Calculations on Y2LaInO (P4/mmm) (on the lattice of Y2ScInO) with DFT-PBEsol yield a calculated electronic band gap of 0.00 eV.
Calculations on Zr$_2$TaNbO$_8$F$_2$ (P2) ((001) plane strained biaxially by +2.25%) with DD-RSH-CAM yield a calculated electronic band gap of 6.25 eV.
Calculations on LaBN$_2$ (R$\bar{3}$m) ((10$\bar{1}$0) plane strained biaxially by -0.75%) with TASK yield a calculated electronic band gap of 4.54 eV.
Calculations on Nb$_3$Pt$_4$ (I4/mmm) with HISS yield a calculated electronic band gap of 0.00 eV.
Calculations on Ca$_2$AuGa$_3$ (Cm) (-1.6% [001] uniaxial strain) with DFT-PBEsol yield a calculated electronic band gap of 0.00 eV.
Calculations on mercury selenide (P4$_2$/mnm) with mBEEF yield a calculated electronic band gap of 0.00 eV. Experiment gives HgSe (F-43m) a band gap of 0.0 eV (zero-gap material).
With DFT-HSE06, we obtain for MgCuAl (Cmcm) a calculated electronic band gap of 0.00 eV.
Calculations on YZr$_2$N$_3$ (P$\bar{3}$m1) with DFT-PBEsol yield a calculated electronic band gap of 0.00 eV.
Calculations on Ba$_5$MgS$_6$ (C2/m) with DFT-PBEsol (remark: doubtful: two programs disagree under PBEsol) yield a calculated electronic band gap of 2.03 eV.
With DFT-HSE06, we obtain for GaIn$_4$As$_3$Bi$_2$ (R3m) a calculated electronic band gap of 0.00 eV.
Calculations on In$_2$Sc$_2$AlN$_5$ (R3m) with r2SCANh yield a calculated electronic band gap of 2.10 eV.
Calculations on Pt3Pd3Ag3In2Ga (Cmm2) with DFT-HSE06 yield a calculated electronic band gap of 0.00 eV.
Calculations on Cs$_3$KH$_4$ (Cmmm) with AM05 yield a calculated electronic band gap of 2.11 eV.
Calculations on Al$_3$B$_2$P$_5$ (Imm2) with HISS yield a calculated electronic band gap of 1.58 eV.
With DFT-HSE06, we obtain for Ga$_5$N$_4$P (R3m) a calculated electronic band gap of 0.00 eV.
Calculations on NbNiAg (P6$_3$/mmc) with rVV10 yield a calculated electronic band gap of 0.00 eV.
With GW (G0W0@r2SCAN), we obtain for ZnAl4P4S (R3m) (on the lattice of ZnGa4P4S) a calculated electronic band gap of 2.50 eV.
With DFT (LDA), we obtain for BaMgZrSe4 (P4/nbm) (+0.8% biaxial strain in the (001) plane) a calculated electronic band gap of 2.35 eV.
With QSGW, we obtain for CsLi$_2$P (R$\bar{3}$m) a calculated electronic band gap of 2.09 eV.
Calculations on YCu$_3$Al$_2$ (P6/mmm) with r2SCAN+SOC yield a calculated electronic band gap of 0.00 eV.
With HSEsol+SOC, we obtain for Y$_5$Mg (P$\bar{6}$m2) (using the Ca$_5$Mg cell parameters) a calculated electronic band gap of 0.00 eV.
With PBEsol+SOC, we obtain for Cu$_2$SiO$_4$ (I$\bar{4}$2d) a calculated electronic band gap of 0.00 eV.
With DFT-HSE06, we obtain for TaAsO$_5$ (P4/nmm) (-3.6% strain along [110], no Poisson relaxation) a calculated electronic band gap of 5.67 eV.
Calculations on InAl3N4 (P3m1) (on the lattice of GaAl3N4) with GW (G0W0@LDA) yield a calculated electronic band gap of 3.04 eV.
Calculations on LiAgTa$_2$Se$_6$ (R3) with DFT-HSE06 yield a calculated electronic band gap of 1.21 eV.
Calculations on Ag$_2$Al$_2$Se$_3$Te (C2) ((001) plane strained biaxially by -2%) with optB86b-vdW yield a calculated electronic band gap of 1.20 eV.
Calculations on SbTe$_2$ (C2/m) with DFT (LDA) yield a calculated electronic band gap of 0.00 eV.
Calculations on Zr$_3$VRu$_4$ (Im$\bar{3}$m) with HISS yield a calculated electronic band gap of 0.00 eV.
Calculations on Rb$_2$PbF$_2$Cl$_2$ (I4/mmm) with DFT-PBEsol yield a calculated electronic band gap of 3.23 eV.
With DFT-HSE06, we obtain for Ca$_2$PdNiZn (Imm2) ((001) plane strained biaxially by +3%) a calculated electronic band gap of 0.00 eV.
Calculations on Y$_3$TiN$_4$ (Cmmm) with PBEsol+DMFT yield a calculated electronic band gap of 0.00 eV.
Calculations on HfNbNi (Ima2) (using the TaNbNi cell parameters) with DFT-PBEsol yield a calculated electronic band gap of 0.00 eV.